When a N(Se) center in 2H-WSe2 (total magnetic moment 1 μB for q = 0 and 0 μB for q = -1) is calculated with DD-r2SCAN, the ε(0/−) − Ev is 0.37 eV and the Ec − ε(0/−) is 1.08 eV.

We ran r²SCAN on an O atom (bonded to 1 In and 2 Ga; to 1 In, 2 Ga and 1 Zn without the defect; 3.44 Å from the defect) at interstitial H (charge +1; as a hydroxyl; nearest metals Ga at 2.2 Å, Zn at 2.4 Å, Ga at 2.7 Å, In at 2.8 Å and In at 2.9 Å) in a-InGaZnO (In:Ga:Zn = 1:4:1) (remark: such values missed their lab check; a learned potential made the glass) and found that its ¹⁷O quadrupolar coupling constant C_Q is 5.34 MHz and its quadrupolar asymmetry parameter ηQ is 0.57.

When gallium-doped ZrO2, antipolar orthorhombic phase (Pbca), 12.5% of cation sites doped, 3.12% of oxygen sites vacant as compensation (Zr28Ga4O62 SQS supercell, one configuration, matched to the polar phase's (001) plane at -2% biaxial strain, own lowest-energy orientation) is calculated with r²SCAN (remark: not checked against measurements), the total energy referenced to the monoclinic film is 43.5 meV per formula unit.

When an ordered monolayer of the phosphonic acid C6H6F9O3P (R-PO(OH)2 → RPO3H* + ½ H2, R = 1H,1H,2H,2H-perfluorohexyl) on clean Pt(111) (grafting density 3.75 molecules/nm², 1 per simulation cell) is calculated with rev-vdW-DF2 (remark: this kind of calculation missed its lab check; such changes were mostly too negative), the ΔWF upon coating is 0.01 eV.

We ran LAK on r2SCAN geometries on a Zn atom (bonded to 4 O; 3.59 Å from the defect) at an O vacancy holding one H (charge +1; as H on metal; the missing O was bonded to 3 In; nearest metals In at 2.0 Å, In at 2.0 Å, In at 2.2 Å, Zn at 3.3 Å and In at 3.6 Å) in In-Zn-O in the amorphous phase (In:Zn at. ratio 5:1) (remark: such values missed their lab check; a learned potential made the glass) and found that its ⁶⁷Zn C_Q is 38.4 MHz.

We ran r²SCAN on a Ga atom (bonded to 5 O; to 4 O without the defect; 2.74 Å from the defect) at an O vacancy with one H 6.0 Å away (charge -1; as H on metal; the missing O was bonded to 1 In and 2 Ga; the metals nearest to the vacant site are In at 2.0 Å, Zn at 2.3 Å, Ga at 2.5 Å, Ga at 3.0 Å and In at 3.1 Å) in a-InGaZnO (In:Ga:Zn = 2:3:1) (remark: such values missed their lab check; a learned potential made the glass; it may ionize in a larger cell; metals trap two of the electrons, and in HSE06 such forms are almost never as stable as charge +1) and found that its C_Q (e²qQ/h) of ⁷¹Ga is 7.3 MHz and its quadrupolar asymmetry parameter ηQ is 0.70.

When a Sb(In) center in InP (global-minimum configuration found for each charge state) is calculated with DD-r2SCAN, the V_rel (q = 0) is 12.3 Å3, the strain derivative of the formation energy in charge state 0 under tensile biaxial strain in the (001) plane is -49 meV/% and the strain derivative of the defect formation energy under uniaxial tension along [110], charge state 0 is -25 meV/%.

We ran DD-PBE0 on HSE06 geometries on the Ga(Zr)-C(O) complex in baddeleyite (ZrO2) (charge +2, spin 1/2, on the O site with 3 Zr at a mean 2.09 Å, about C1 symmetry, nucleus: Zr with 7 O at 2.05 to 2.30 Å, 3.47 Å from the atom with the most spin) (remark: the isotropic part lacks core polarization) and found that its ⁹¹Zr anisotropic hyperfine coupling constant b (A∥ = a + 2b) is -1.51 MHz.

When an In atom (bonded to 5 O at 2.02 to 2.20 Å; 2.9 Å from the defect's centre; 1.1 Å into the amorphous In3GaZn2O8 from the interface) at interstitial O (charge 0; 1.0 Å into the amorphous HfO2 from the interface) in a stack of all-amorphous HfO2-on-In3GaZn2O8 stack is calculated with PBEsol ΔSCF on HSE06 geometries (remark: atoms' shifts narrowly missed their lab check; one small model of the interface), the ΔBE (In 3d, same atom, with defect minus without) is -0.06 eV, the contribution of initial-state effects to the indium 3d XPS shift compared with the same atom without the defect is -0.03 eV and the final-state (screening) contribution to the In 3d binding energy shift relative to the same atom in the defect-free structure is -0.03 eV.

We ran r²SCAN on the Ti(Al)-S(N) complex in AlN (global-minimum configuration found for each charge state) (remark: the pair may not be bound; not checked against measurements) and found that its minimum eigenvalue of the elastic dipole tensor P(q = +2), electron chemical potential at the VBM (positive for a defect that expands the host) is 16.6 eV, its intermediate principal component of the defect elastic dipole in charge state +2, Fermi energy at the valence-band maximum, positive for a defect that expands the host is 16.6 eV and its highest principal component of the elastic dipole tensor, P_max (charge state +2, Fermi level at the valence band maximum, positive for expansion of the host) is 25.0 eV.

We ran rev-vdW-DF2 on r2SCAN+rVV10 geometries on one He atom in amorphous Si52N56H16 (a model of Si-rich SiN:H at 13 at.% H concentration) (at one cell's bottleneck, in a ring of 4 Si and 4 N atoms, centred 1.87 Å from the nearest atom of the undisturbed glass, closest contact He to N 2.01 Å) (remark: not checked against measurements; the glass is a bond-switching model) and found that its activation energy of permeability (peak of the lowest-barrier path across the glass, gas-phase reference) is 2.13 eV and its energy barrier for diffusion along the easiest path through the glass (highest point minus lowest-energy site) is 2.19 eV.

We ran r2SCAN with HSE06 band edges on a Mn(i) center in Pb2ZrTiO6 (No. 160) (remark: a lower state may be missing) and found that its ZPL position for hole capture by a center of charge +2 is 2.53 eV, its E_rel (h⁺ capture at q = +2) is 0.51 eV, its mean energy of the phonons coupled to hole capture by a centre of charge +2 is 47 meV, its Huang–Rhys factor (lower bound) for hole capture in the +2 charge state is 10.8, its classical barrier ΔEb for non-radiative hole capture in the +2 charge state is 2.02 eV and its emission FWHM at 300 K for hole capture in charge state +2 is 0.43 eV.

When gaseous TiF4(AsH3) (name: (arsine)tetrafluorotitanium) is calculated with G0W0@ωB97X-D3(BJ)//ωB97X-D3(BJ) (remark: not checked against measurements), the EB of occupied level 1 (numbered from the HOMO, degenerate levels grouped) is 11.3 eV, the EB of occupied level 2 (numbered from the HOMO, degenerate levels grouped) is 14.2 eV, the EB of occupied level 3 (numbered from the HOMO, degenerate levels grouped) is 14.7 eV, the EB of occupied level 4 (numbered from the HOMO, degenerate levels grouped) is 15.4 eV, the EB of occupied level 5 (numbered from the HOMO, degenerate levels grouped) is 16.0 eV and the EB of occupied level 6 (numbered from the HOMO, degenerate levels grouped) is 16.4 eV.

When V_O in a-In-Si-Zn-O (In:Si:Zn = 3:1:2) (Fermi level at the conduction band edge, relative to ½O2) is calculated with r²SCAN (remark: a learned potential made the glass; not checked against measurements), the standard deviation of the defect formation energy across sites (q = +2) is 0.61 eV.

When the bond scission of adsorbed BCl3 that gives BCl2* and Cl* on rhodium (100) is calculated with r2SCAN+rVV10//rev-vdW-DF2 (remark: not checked against measurements), the reaction energy relative to isolated adsorbed species, without coadsorbate interactions is -1.15 eV.

When the band of the skeletal bend at CH bonded to two C and Hf (mixed with the bend of CH bonded to two C and Hf; skeletal bend at Hf bonded to 11 C and O; the higher in wavenumber of 2 such; 4 modes per cell) at the reacting site after the step O-H* + HfCp2Me2 → O-Hf(C5H5)2Me* + CH4 on α-cristobalite SiO2(101) slab bearing 4.9 single silanols (≡Si-OH) per square nanometer of surface (cell area 1.6 nm²) is calculated with PBEsol (remark: not checked against measurements; the product may have lower forms), the out-of-plane IR intensity per cell is 1.9 km/mol.

When the elementary step Hf(NH)I4* + H* → Hf(NH)I3* + HI* on Hf/N-terminated HfN(100) is calculated with harmonic transition-state theory on optB88-vdW//rev-vdW-DF2 (remark: the same calculation in rev-vdW-DF2 missed its lab check on barriers; a much lower path may exist; the path's real top is probably higher; only an estimate, as no saddle converged; a reactant or product has no intact minimum), the log₁₀(k1/s⁻¹), forward step, per site with θ = 1 for each adsorbed reactant, T = 200 °C is -10.3, the log₁₀(k1/s⁻¹), forward step, per site with θ = 1 for each adsorbed reactant, T = 300 °C is -6.2 and the log₁₀(k1/s⁻¹), forward step, per site with θ = 1 for each adsorbed reactant, T = 400 °C is -3.3.

When gaseous NbF5(NMe3) (name: pentafluoro(trimethylamine)niobium) is calculated with G0W0@ωB97X-D3(BJ)//ωB97X-D3(BJ) (remark: not checked against measurements), the EB of occupied level 1 (numbered from the HOMO, degenerate levels grouped) is 11.5 eV, the EB of occupied level 2 (numbered from the HOMO, degenerate levels grouped) is 13.8 eV, the EB of occupied level 3 (numbered from the HOMO, degenerate levels grouped) is 14.1 eV, the EB of occupied level 4 (numbered from the HOMO, degenerate levels grouped) is 14.1 eV, the EB of occupied level 5 (numbered from the HOMO, degenerate levels grouped) is 14.6 eV and the EB of occupied level 6 (numbered from the HOMO, degenerate levels grouped) is 14.6 eV.

When an extra Co atom in amorphous SiO2 of low density (charge 0, mean over cells' lowest sites) is calculated with HSE06 on r2SCAN geometries (remark: not checked against measurements; the glass is a bond-switching model), the E_sol (ref. free Co atom) is -0.33 eV.

When an N atom (bonded to 2 C and Ta, and to Ta of the surface; N-C 1.47 Å, N-Ta 2.27 Å, N-surface Ta 2.33 Å) of intact adsorbed Ta(NMe2)5 on TaN(100) (cubic, clean, distorted) (adsorbed at a surface density of 0.65 × 10¹⁴ per cm²) is calculated with r2SCAN+rVV10 (remark: the thin slab distorts; the surface is metastable, as it has a lower form; partly dissociated, with a bond stretched by over 18%), the height z (z = 0 at the top heavy atom of the adsorbate-free surface) is 1.8 Å.

When the reaction As-Se + HF → As-F + H-Se of one molecule with one As-Se bond in glassy As2Se3 (for one 2.41 Å As–Se bond chosen for its low-energy transition state, attacked As coordinated by 3 Se, leaving Se by 2 As, As–Se–As angle 89°) is calculated with PBE0-D3(BJ) on r2SCAN+rVV10 geometries (remark: the same calculation in r2SCAN+rVV10 missed its lab check on reaction energies; a learned potential made the glass), the reaction energy relative to the gas-phase molecule and the pristine glass (negative = exothermic) is 0.26 eV.

When C on N's site next to interstitial H in BN (F-43m) (charge -1, spin 1/2, about Cs symmetry, nucleus: B with 1 C at 1.56 Å and 3 N at 1.58 to 1.59 Å, 2.16 Å from the atom with the most spin) is calculated with HSE06 (remark: this charge is never the stable one; in a test radical the isotropic part was over 25% off the all-electron value), the smallest-magnitude ¹¹B A-tensor principal component is 24.1 MHz, the ¹¹B principal hyperfine component A2 (intermediate in magnitude) is 25.3 MHz, the ¹¹B principal hyperfine component Azz (largest in magnitude) is 30.3 MHz and the core contribution to A_iso(¹¹B) is -0.63 MHz.

We ran LAK on r2SCAN geometries on an O atom (bonded to 2 In and 2 Zn at 1.90 to 2.18 Å) in a-InGaZnO (In:Ga:Zn = 5:1:3) (pristine, quenched model 6) (remark: such values missed their lab check; a learned potential made the glass) and found that its ¹⁷O quadrupolar coupling constant C_Q is 1.11 MHz.

We ran RPBE at r2SCAN's lattice on the N(i)-Fe(Ga) complex in GaN (q = 0, point group Cs) and found that its N–N bond length at the defect is 1.332 Å.